Calculated properties

Crystal, Symmetry, System, Method, Remark, Result
Sc3RuC4, Immm, -, DFT-r2SCAN, -, formation energy per atom -0.59 eV/atom
Fe7Co, R-3m, (10-10) surface, DFT-r2SCAN, -, E_surf 2.69 J/m2
intermetallic TmCd₂, P6/mmm, -, "phonons alone in r2SCAN, at 300 K", -, "electron λ_mfp (300 K, r2SCAN) 5.5 nm"
Mg₃Si₄O₁₂(1 0 0) surface, Cc, -, r2SCAN+rVV10, may be polar, E_surf 1.68 J/m2
zinc hafnium oxide ZnHfO₃, R3c, -, DFT-r2SCAN, -, formation energy per atom -2.87 eV/atom
beta-WB, Cmcm, (111) surface, r2SCAN+rVV10, -, vacuum work function 4.86 eV
cadmium zinc telluride CdZnTe₂, I4̄2d, -, DFT-r2SCAN, -, r2SCAN λep at a hole doping of 0.1 h⁺/atom 0.26; r2SCAN ωln for hole doping of 0.1 per atom 7.9 meV; anisotropic Tc at a doping of 0.1 holes per atom (r2SCAN) 0.0 K; r2SCAN-calculated critical temperature for superconductivity at a hole doping level of 0.1 per atom 0.0 K
indium hafnium oxide In₂HfO₅, Pnma, -, DFT-r2SCAN, -, electronic part of the relative permittivity at the r²SCAN level 4.52
hafnium tin oxide Hf₃SnO₈, P2, -, r2SCAN+rVV10, -, calculated density 8.98 g cm⁻³; decomposition energy (negative if stable) 40 meV atom⁻¹; cohesive energy 7.21 eV/atom
scandium sulfide Sc₃S₄, R3m, -, "r2SCAN, from the optical spectrum", -, intraband plasma energy ħω_p 2.58 eV
holmium sulfide Ho₃S₄, Cmmm, -, DFT-r2SCAN, -, minimum over directions of the r2SCAN phonon-limited resistivity ρ at 300 K 23.27 μΩ cm
barium scandium fluoride Ba₃Sc₂F₁₂, P4/mbm, "gap: HSE06, wavelength: 589, thickness: 500", "r2SCAN with independent particles and HSE06's gap, at long wavelengths", -, index of refraction n(λ → ∞) at the independent-particle level 1.546; long-wavelength birefringence in the independent-particle approximation 0.007